Computed values

| Compound | Case | Method | Remark | out-of-plane polar cation–anion displacement δz in cation plane 1 [Å] | out-of-plane polar cation–anion displacement δz in cation plane 2 [Å] | out-of-plane polar cation–anion displacement δz in cation plane 3 [Å] | out-of-plane polar cation–anion displacement δz in cation plane 4 [Å] | out-of-plane polar cation–anion displacement δz in cation plane 5 [Å] | out-of-plane polar cation–anion displacement δz in cation plane 6 [Å] |
|---|---|---|---|---|---|---|---|---|---|
| a shorted capacitor of wurtzite Al0.67Sc0.33N (0001) between Ru-ended RuAl(001) electrodes | 8 cation planes thick, ordered alloy with zigzag chains of the rarer cation, CsCl-type RuAl strained to fit the film, abrupt single-domain model, polarized from bottom to top, with one N moved from the film's outermost layer into the electrode at the top interface, one per 83 Å², neutral cell, planes counted from the interface that the polarization points away from | r2SCAN+rVV10 | not checked against measurements; the electrode is strained by up to 5.5% | 0.45 | 0.46 | 0.46 | 0.46 | 0.46 | 0.46 |
| wurtzite-phase Al0.67Sc0.33N(0001) capacitor with IrO2-terminated SrIrO3(001) top and bottom electrodes shorted together | 8 cation planes thick, ordered alloy with zigzag chains of the rarer cation, cubic perovskite SrIrO3 strained to fit the film, single domain, polarity named as it started, planes counted from the interface that the polarization points away from | r2SCAN+rVV10 | not checked against measurements; the electrode is strained by up to 5.1%; the film didn't stay uniform, so its phase and any polarization are only the starting ones; an electrode reconstructed; an interface reacted | 0.71 | 0.47 | 0.47 | 0.47 | 0.47 | 0.48 |
| Ru/o-ZrO2/Ru stack in short circuit ((111)-oriented Pca2_1 film, (0001)-oriented metal) | 6 cation planes thick, hcp Ru strained to fit the film, abrupt single-domain model, polarization counted from cubic fluorite, with 1/2 H added for each outermost cation at its top interface, polarized toward the top interface, planes counted from the interface that the polarization points away from | r2SCAN+rVV10 | not checked against measurements | 0.16 | 0.19 | 0.18 | 0.18 | 0.18 | 0.22 |
| shorted thin-film capacitor of wurtzite-structured ZnO(0001) with N-terminated HfN(111) as top and bottom electrodes | monodomain film of 8 cation layers, rocksalt HfN electrodes strained to the film lattice, sharp interfaces, layer index increasing along P | r2SCAN+rVV10 | not checked against measurements; an electrode reconstructed | 0.74 | 0.69 | 0.66 | 0.64 | 0.64 | 0.64 |